BaZn(BO3)F (P-6) by r²SCAN => highest polar longitudinal frequency 1348 cm-1
Sc2(SeO3)3·3H2O (R3c) by r²SCAN => highest polar longitudinal frequency 3654 cm-1
GaSiTe3 (P-31m) by r²SCAN and r²SCAN+rVV10 => highest polar longitudinal frequency 368 cm-1
lithium strontium cobalt nitride LiSr2CoN2 (P4_2/mnm) by r²SCAN and HSE06 => highest polar longitudinal frequency 715 cm-1
GeSb2Te4 (Pbam) by r²SCAN and r²SCAN+rVV10 => highest polar longitudinal frequency 185 cm-1
Li2CaGeO4 (I-42m) by r²SCAN => highest polar longitudinal frequency 819 cm-1
ordered Cd0.8Zn0.2S (R3m) by r²SCAN => highest polar longitudinal frequency 330 cm-1
Na2Si2O5 (P21/c) by r²SCAN => highest polar longitudinal frequency 1172 cm-1
wurtzite-stannite Ag2ZnSiS4 by r²SCAN => highest polar longitudinal frequency 549 cm-1
ordered Sr0.5Ca1.5CuO3 (Cm) by r²SCAN and HSE06 => highest polar longitudinal frequency 705 cm-1
VB2O4 (C2/c) by r²SCAN+U and HSE06 => highest polar longitudinal frequency 1220 cm-1
ZnGa2SeS3 (P1) by r²SCAN => highest polar longitudinal frequency 387 cm-1